Computed values

When Si at an interstitial site (Si_i) in ordered In0.25Al0.75P in No. 215 (chemically ordered alloy) is calculated with r²SCAN, the Bader charge of the Si atom in charge state +2 is 0.90 e, the Bader charge of the Si atom in charge state -1 is 0.14 e and the Bader charge of the Si atom in charge state -2 is 0.16 e.